compound & symmetry & case & theory & remark & result & measured \\
\hline
cubic NiAg7 intermetallic & #225 & - & HISS & - & calculated E_gap 0.00 eV & - \\
HfPbGe2O8 & Pmmm & - & AM05 & - & electron effective mass 0.20 m_0 & - \\
rhombohedral MgZnO2 (magnesium zinc oxide) & #160 & biaxially strained by +2% in the (0001) plane, cell otherwise fixed & PBEsol & doubtful & hole effective mass m_h* harmonically averaged over directions 0.666 m_0 & - \\
chalcostibite copper antimony disulfide & - & [010] axis strained uniaxially by -1.6% & HSE06 & - & maximum first-shell bond length around copper 2.330 angstrom; mean transverse strain ε_trans 0.466 % & - \\
orthorhombic TiV3C4 (titanium vanadium carbide) & #25 & - & HSE06 & without LO-TO splitting & highest-frequency Γ mode without LO–TO splitting 735 cm^-1 & - \\
monoclinic Mg2Si2PSb2As & #5 & - & r2SCAN & - & average volume per atom 25.8 A^3/atom & - \\
monoclinic YClIBr & #5 & - & r2SCAN+D3(BJ) & doubtful & hole effective mass m_h* harmonically averaged over directions 1.365 m_0 & - \\
monoclinic Ba3Mg2As4 (barium magnesium arsenide) & #12 & - & PBEsol & without LO-TO splitting & highest-frequency Γ mode without LO–TO splitting 267 cm^-1 & - \\
Ti2Ir2RhPt3 & Fmmm & - & HSE06 & - & N(E) within ~0.4 eV of E_F 0.385 states/eV per atom; G_H 173.3 GPa; isotropic Young's modulus in the Voigt–Reuss–Hill (VRH) scheme 434.3 GPa; max. Γ phonon freq. (computed cell) 247.3 cm^-1; ΔH_mix relative to TiIrPt2 (P4/mmm) and TiIrRh2 (P4/mmm) -25.60 meV atom⁻¹; polycrystalline Poisson's ratio ν (Hill average) 0.253 & - \\
tetragonal Zr2Ag3 intermetallic & #129 & biaxially strained by +2% in the (100) plane, cell otherwise fixed & LDA & - & N(E) within ~0.2 eV of E_F 0.640 states/eV per atom & - \\
orthorhombic Al5NAs4 & #44 & - & vdW-DF-C09 & - & N(E) within ~0.4 eV of E_F 0.034 states/eV per atom & - \\
Ti2PtPdGa2 & P-6m2 & - & HSE06 & - & incompressibility 168 GPa & - \\
SnSi7C8 & F-43m & - & PET-OMAD-S (machine-learned potential) & without LO-TO splitting & highest-frequency Γ mode without LO–TO splitting 817 cm^-1 & - \\
rhombohedral Zn4Mg3S5Se2 & #160 & - & PBEsol+D3 & - & formation energy from the elements -1.08 eV per atom & - \\
tetragonal Ru2LaSi2N & #139 & [110] axis strained uniaxially by +1.5% & HSE12s & - & calculated E_gap 0.00 eV & - \\
wurtzite gallium nitride & - & [1-100] axis strained uniaxially by -2.4% & WC & - & calculated minimum direct energy gap 1.845 eV & unstrained GaN (2H, P63mc): band gap 3.39 eV (direct) \\
tetragonal Ir2LaB2C & #139 & - & HSE06 & - & average volume per atom 13.0 A^3/atom & - \\
hexagonal LaPtZn intermetallic & #187 & - & LDA & - & formation energy from the elements -0.82 eV per atom & - \\
ZnMn4S2Te3 & R3m & - & LDA & - & formation energy from the elements 0.02 eV per atom & - \\
tetragonal ScInAl2N4 (scandium indium aluminum nitride) & #115 & - & SevenNet-0 (machine-learned potential) & without LO-TO splitting & highest-frequency Γ mode without LO–TO splitting 704 cm^-1 & - \\
Al4N3P & P-43m & at 16 GPa & LDA & - & average volume per atom 11.4 A^3/atom & - \\
cubic LiNbPtZn intermetallic & #216 & - & PET-OMat-S (machine-learned potential) & - & polycrystalline P-wave velocity 4.771 km s⁻¹; polycrystalline transverse sound velocity 2.526 km s⁻¹; elastic-constant Debye temperature T_D 341.8 K & - \\
monoclinic ScLuGe2O7 & #5 & using the LaScGe2O7 cell parameters & r2SCAN50 & - & calculated E_gap 8.88 eV & - \\
trigonal InScMo2O8 (indium scandium molybdenum oxide) & #164 & - & DSH & - & calculated minimum direct energy gap 4.928 eV & - \\